Simulation summary

| crystal | symmetry | case | functional | remark | result | observed |
|---|---|---|---|---|---|---|
| Sc₇In | Fm3̄m, #225 | neutral scandium monovacancy (next to 2 In and 10 Sc), Sc-rich case, periodic cell with 32 atoms | DFT (r2SCAN) | - | formation enthalpy 1.90 eV | - |
| BaSrCuSi₂O₇ | P2₁, #4 | - | DFT (LDA) | doubtful: it includes the strain energy of another functional's geometry | E_form -2.90 eV atom⁻¹ | - |
| Mg₂La₃Al₇ | R3̄m, #166 | neutral magnesium monovacancy, simulation box of 48 atoms | DFT (r2SCAN) | - | DOS within ~0.4 eV of EF 0.399 states/eV per atom | - |
| SrNiGa₃ | I4mm, #107 | silicon-on-gallium substitution (6-fold site), 6.67% Si doping | DFT (r2SCAN) | - | lattice parameter a 4.287 angstrom; c-axis length 10.32 angstrom; average nearest-neighbor distance at the 2-coordinate dopant site 2.301 angstrom; ΔV/V (per-atom volumes) -0.693 % | - |
| Cd5S2Se3 | Cm | Al substituting for Cd (site 4 of 5), 1 in 15 | DFT (r2SCAN) | - | lattice parameter a 7.379 angstrom; cell length b 4.263 angstrom; c-axis length 17.49 angstrom; average nearest-neighbor distance at the 4-coordinate dopant site 2.343 angstrom; ΔV/V (per-atom volumes) -0.627 % | - |
| In₆N₃PAs₂ | P31m, #157 | - | DFT (PBEsol) | - | elastic-constant Debye temperature TD 253.3 K | - |
| LiNbO2 | P63/mmc | Na substituting for Li, 25% Na | evGW@r2SCAN | - | theoretical electronic gap between occupied and empty levels 2.645 eV | - |
| YAuIn | P6̄2m, #189 | (101̄0) surface, 6.6 Å thick film | hybrid DFT (HSE06) | - | work function φ 3.44 eV | - |
| NiCu | R-3m | (10-11) surface, 6.4 Å film | hybrid DFT (HSE06) | doubtful: it includes the strain energy of another functional's geometry | surface energy 1.33 J/m^2 | - |
| pyrite-type PbO₂ | Pa3̄, #205 | (110) surface, 7.6 Å thick film | hybrid DFT (HSE06) | - | ionization potential 7.96 eV | - |
| Ni₅SnSe₂ | I4/mmm, #139 | sheet, 1L | hybrid DFT (HSE06) | - | DOS within ~0.2 eV of EF 0.403 states/eV per atom | - |
| BeCd₄Te₅ | I4̄, #82 | arsenic-on-tellurium substitution (next to 4 Cd), site fraction 1/20 | DFT (r2SCAN) | - | lattice parameter a 10.01 angstrom; c-axis length 6.359 angstrom; average nearest-neighbor distance at the 4-coordinate dopant site 2.587 angstrom; ΔV/V (per-atom volumes) -1.140 % | - |
| YScN₂ | I4₁/amd, #141 | (110) surface, 9.9 Å thick film | hybrid DFT (HSE06) | - | theoretical band gap Eg 1.70 eV | - |
| Al₅P₃As₂ | C2, #5 | (100) surface, 8.8 Å thick film | DFT (PBEsol) | - | CBM depth below vacuum 4.72 eV | - |
| RhGaSe3 | P21/m | - | sX-LDA | doubtful: differences from other cells or methods may come from unequal k-meshes, smearings or other settings | theoretical direct gap Eg,dir 1.514 eV | - |
| MgSbSe2Br | C2/m | (100) surface, 13.0 Å film | DFT (PBEsol) | - | ionization potential 5.31 eV | - |
| NaAgZnSnS₄ | I4̄, #82 | - | DFT (PBEsol) | - | isotropic aggregate VS 1.933 km/s; elastic-constant Debye temperature TD 227.4 K | - |
| Mg3La4Sc | P4/mmm | - | hybrid DFT (HSE06) | doubtful: it includes the strain energy of another functional's geometry | E_form -0.12 eV atom⁻¹ | - |
| Pd6Sn2P | P31m | - | rev-vdW-DF2 | - | DOS within ~0.4 eV of EF 0.284 states/eV per atom | - |
| CuCo₂O₄ | Fd3̄m, #227 | neutral cobalt monovacancy, simulation box of 28 atoms | hybrid DFT (HSE06) | - | net magnetic moment of the simulation cell (spin only) 7 μB; highest spin magnetic moment among all atomic sites 0.748 μB | - |
| Co2NiCuAl4 | P4/mmm | neutral Al vacancy, 32-atom cell | DFT (r2SCAN) | - | DOS within ~0.4 eV of EF 0.347 states/eV per atom; degree of spin polarisation around EF -5.61 %; net magnetic moment of the simulation cell (spin only) 7.442 μB; highest spin magnetic moment among all atomic sites 0.971 μB | - |
| Sr₂Au₃Al₄Sb | P4̄m2, #115 | neutral hydrogen interstitial, simulation box of 30 atoms | DFT (PBEsol) | - | DOS within ~0.4 eV of EF 0.392 states/eV per atom | - |
| PtPdV₆Si₂Ge₂ | Pm, #6 | - | hybrid DFT (HSE06) | - | DOS within ~0.4 eV of EF 0.446 states/eV per atom | - |
| WN₂ | Fd3̄m, #227 | arsenic-on-nitrogen substitution, site fraction 1/16 | rVV10 | - | theoretical electronic gap between occupied and empty levels 0.149 eV | - |
| Sr4SbBr5 | C2/m | (010) surface, 9.2 Å film | DFT (r2SCAN) | - | ionization potential 3.85 eV | - |
| AuSn₃ | C2, #5 | neutral tin monovacancy (14-fold site), simulation box of 32 atoms | optPBE-vdW | - | DOS within ~0.4 eV of EF 0.437 states/eV per atom | - |
| Hf₅NbIn₂ | I4/mmm, #139 | (100) surface, 8.7 Å thick film | DFT (r2SCAN) | - | average nearest-neighbor distance 2.962 angstrom; slab thickness d between the centres of the outermost atoms 6.961 angstrom; minimum atomic pair distance r_min 2.836 angstrom | - |
| ZnTiO3 | P-1 | - | r2SCANh | - | theoretical largest energy gap near the Fermi level 4.712 eV; theoretical electronic gap between occupied and empty levels 4.712 eV | ZnTiO3 (R-3): band gap 3.1 eV |
| LT-TiPtGe | - | chromium-on-titanium substitution, 12.5% Cr doping | mBJ | - | net magnetic moment of the simulation cell (spin only) 2 μB; highest spin magnetic moment among all atomic sites 2.111 μB | - |
| TaW2Mo | P4mm | neutral Ta-on-W antisite (8-fold site), 32-atom cell | r2SCAN+D3(BJ)-ATM | - | DOS within ~0.4 eV of EF 0.423 states/eV per atom | - |
| Al₃GaAs₃Sb | Cm, #8 | - | MACE-MPA-0 (machine-learned potential) | - | V/N 24.9 A^3/atom | - |
| CsRbV₂N₄ | F4̄3m, #216 | - | DFT (r2SCAN) | - | bulk modulus K 116 GPa | - |